Calculated properties

Compound	Symmetry	System	Method	Remark	Hole effective mass mh* harmonically averaged over directions [m0]
GeSi2O6	C222	uniaxial strain ε = -0.5% along [001]	GLLB-SC	doubtful	3.097